Computed values

We ran rev-vdW-DF2//r²SCAN+rVV10 on the reaction HfCp(NMe2)3 → Hf(C5H5)(NMe2)2* + NMe2* (HfCp(NMe2)3 = (cyclopentadienyl)tris(dimethylamido)hafnium) at a full inhibitor layer of butyltrihydroxysilane (bound by Si(nBu)(OH)3 → SiC4H11O3* + ½ H2; 5.4 per nm²) on clean W(110) (1.48 nm² of surface per supercell) (remark: not checked against measurements; a surface atom is drawn up, over an unknown barrier; from a constrained structure, not a true saddle) and found that its transition-state energy relative to the separated reactants is 10.29 eV, its ETS − EIS, with the adsorbed state as initial state (IS) is 10.76 eV and its inhibitor-induced shift in transition-state energy (inhibited minus uninhibited surface, each at its best site) is 12.67 eV.
When the reaction [C2H3O2]* + Mo(MeCp)(CO)2(NO) → [C2H3O2]Mo(MeCp)(CO)(NO)* + CO (Mo(MeCp)(CO)2(NO) = dicarbonyl(methylcyclopentadienyl)(nitrosyl)molybdenum) at a full inhibitor layer of acetic acid (bound by AcOH + OH* → C2H3O2* + H2O; 3.4 per nm²) on a-SiO2 slab with 4.1 surface OH per nm² (1.45 nm² of surface per supercell) is calculated with HSE06-D3(BJ)//r²SCAN+rVV10 (remark: not checked against measurements; from a constrained structure, not a true saddle; one patch of a glass that a learned potential made; the slab has a lower form), the transition-state energy relative to the separated reactants is 0.82 eV and the ETS − EIS, with the adsorbed state as initial state (IS) is 1.58 eV.